rhombohedral PdCoO₂(011̄2) deposited on orthorhombic ScAlN₂(010) [wurtzite (10-10)] by r2SCAN+rVV10 → shortest distance across the interface 2.01 Å, interface dipole Δ 2.18 eV